CH2C* → CH2* + C* on Cu(111) by rev-vdW-DF2 (remark: this method missed its lab check) → activation barrier from the adsorbed reactant 2.58 eV